First-principles data

We ran RPBE//rev-vdW-DF2 on the reaction Si2H6* → 2 SiH3* on Mo(321) precovered with 5.4 Si per nm² (1.11 nm² cell) (remark: an adsorbed state may be short-lived; the barrier may be far too high, as the top wasn't joined to the reactant; no saddle, as the path falls straight to the products; further bonds break past the saddle) and found that its energy at the proposed path's maximum minus that of the non-interacting adsorbed products is 1.67 eV.
We ran r2SCAN on an interstitial fluorine atom in molybdenum disilicide (space group I4/mmm, tetragonal) (F at its preferred site, with 1 Si and 1 Mo in its coordination shell) and found that its shortest F-Si interatomic distance is 1.57 Å, its shortest F-Mo interatomic distance is 1.98 Å and its distance from F to the nearest ideal Si lattice site is 0.93 Å.
We ran HSE06-D3(BJ)//r2SCAN+rVV10 on the ligand transfer F* + SiI4 → I* + SiFI3, which hands I to a top Li atom (originally bonded to 5 F) on LiF (100) surface (1.18 nm² surface cell) (remark: not checked against measurements) and found that its adsorption energy before reaction (negative if bound) is -0.98 eV, its energy of the adsorbed product state with respect to the separated reactants is -0.25 eV and its reaction energy with the surface in its lowest-energy configuration found, separated reactants to separated products is -0.25 eV.
We ran r2SCAN on HSE06 geometries on a scandium substitutional on silicon in sinoite (disilicon dinitride oxide) (charge 0, spin 1/2, about C1 symmetry, nucleus: Si with 1 O at 1.62 Å and 3 N at 1.71 to 1.75 Å, 1.75 Å from the atom with the most spin) and found that its net unpaired spin inside the atomic Voronoi polyhedron is -0.003 electrons.
When the etch step (*Br)(*O)(*OH)2AlBr2 → the surface without it + AlBr3(g) (AlBr3 leaving; once the site has reacted with 3 HBr) on bare amorphous Al2O3 (at the Al that starts bonded to O at 1.86, O at 1.92, O at 1.96, Br at 2.42, Br at 2.60 and Br at 2.65 Å, whose 1.92 Å bond breaks, whose 1.86 Å bond breaks, whose 1.96 Å bond breaks, 1.11 nm² cell) is calculated with rev-vdW-DF2//r2SCAN+rVV10 (remark: not checked against measurements; one patch of a glass that a learned potential made), the ΔE_rxn (to separated products) is 2.49 eV.
We ran DD-PBE0 on HSE06 geometries on a tantalum substitutional on zirconium complexed with a calcium substitutional on zirconium in monoclinic zirconium dioxide (charge 0, spin 1/2, about C1 symmetry, nucleus: Ta with 7 O at 1.85 to 2.27 Å, part of the defect, 4.4 Å from the atom with the most spin) (remark: transition-metal guests' couplings missed their lab check; this charge is never the stable one; the isotropic part lacks core polarization) and found that its axial component b of the ¹⁸¹Ta hyperfine tensor (A∥ = A_iso + 2b) is -0.09 MHz.
We ran r2SCAN ΔSCF on an In atom (neighbours O at 2.03, 2.09 and 2.10 Å; H at 1.72 Å; nearest metal In at 3.16 Å; 1.72 Å from the defect) at an O vacancy holding two H (charge 0; as two H on metals; the missing O was bonded to 2 In and 1 Ga; nearest metals Ga at 1.8 Å, In at 2.1 Å, In at 2.5 Å, Ga at 3.0 Å and Zn at 3.0 Å) in amorphous indium gallium zinc oxide with an atomic ratio of In:Ga:Zn = 2:3:1 (remark: not checked against measurements; a learned potential made the glass) and found that its ΔBE(In 3d) relative to the In mean in the defect-free film is 0.19 eV.
We ran ωB97M-V//r2SCAN+rVV10 on the reaction Zr* + pyridine(g) → Zr(py)* (py = pyridine) at a top Zr atom (originally bonded to 6 F) on ZrF₄ (amorphous) (1.39 nm² surface cell) (remark: not checked against measurements; one site of one small amorphous model) and found that its energy of reaction for ligand uptake is -1.60 eV.
When cyclo[CCHCHCHCH] adsorbed on Si/Ti-terminated Ti5Si3(0001) is calculated with optB88-vdW//rev-vdW-DF2 (remark: the same calculation in rev-vdW-DF2 missed its lab check; the program warned about an electronic state), the formation energy relative to CH₄(g) and H₂(g) is 4.26 eV.
We ran HSE06 ΔSCF on an Al atom (bonded to 4 O at 1.76 to 1.83 Å; 2.7 Å from the defect's centre; 1.7 Å into the amorphous Al2O3 from the interface) at an O vacancy with added N (charge +4; spin moment 1 μB; 0.4 Å into the amorphous Al2O3 from the interface) in a stack of a-Al₂O₃ on a-InGaZnO₄ (remark: atoms' shifts narrowly missed their lab check; one small model of the interface; the mean of any spin-split line; includes a wider rearrangement of the stack; an unsure alignment; atoms move off their sites; the passivant doesn't stay bonded at the defect; the frozen core made Al's shifts 12% off in test molecules) and found that its Al 2p core-level shift (CLS) referenced to the same atom in the defect-free cell is 1.99 eV.
When the reaction Al(NMe3)* + 3 F* → Al vacancy + AlF3(NMe3)(g) at a top Al atom (originally bonded to 5 F) on α-AlF3(01-12) at its fivefold site (1.92 nm² cell) is calculated with RPBE//r2SCAN+rVV10 (remark: not checked against measurements), the etch product desorption energy is 2.10 eV.
We ran PBE0-D3(BJ)//ωB97X-D3(BJ) on the gas-phase ligand exchange Ni(acac)2 + SiH3N(CH3)2 → Ni(N(CH3)2)(acac) + SiH3OC(CH3)(CHC(CH3)(O)) (acac: acetylacetonate) (remark: not checked against measurements; a ground state's spin is unsure) and found that its enthalpy of reaction at 298 K is 117.0 kJ mol⁻¹.
We ran r2SCAN on a missing phosphorus atom complexed with a beryllium substitutional on indium in ZB indium(III) phosphide (charge 0, Cs symmetry, local vibrational mode: the 8th highest of 9, in a phonon gap) and found that its fraction of the mode's kinetic energy on a P atom 2.17 Å from the defect's Be atom (largest fraction among 3 such atoms) is 0.39, its mode KE fraction on one P at 2.17 Å from defect Be (2nd highest of 3 values) is 0.15, its KE(defect Be)/KE(mode) is 0.11 and its kinetic energy fraction of the mode localised on the 3rd largest contributor of the 3 P neighbours at 2.17 Å from the defect Be is 0.07.
When a substitutional tin dopant in tungsten (space group Pm3̄n, cubic) (most stable of the symmetry-inequivalent sites) is calculated with PBEsol on r2SCAN geometries (remark: not checked against measurements), the heat of solution of Sn from bulk tin is 1.51 eV.
When HN(SiMe3)2 on a bare Ti(0001) slab (intact molecule, surface coverage 0.84 nm^-2) is calculated with r2SCAN+rVV10 (remark: the slab's magnetism is unchecked; the slab's magnetism is probably much exaggerated; at best metastable, as a reacted form is lower in r2SCAN+rVV10; some Bader basins are ill defined), the adsorbate net charge from Bader analysis is -0.34 e.
We ran r2SCAN on monoclinic (P21/c) HfO2 with Sc on 9.38% of the cation sites and V on 9.38% of the cation sites (stress-free, one quasi-random Hf26Sc3V3O64 cell) and found that its mean static relative permittivity at constant strain is 21.7, its smallest principal static relative permittivity, strain-clamped is 16.3, its middle eigenvalue of the static dielectric tensor at fixed strain is 23.0 and its largest eigenvalue of the static dielectric tensor at fixed strain is 25.8.